First-principles data

Task: estimate the PBEsol result for PbSnO₂Se (I4mm, tetragonal) (at 6 GPa).
Answer: average volume per atom 16.2 Å^3/atom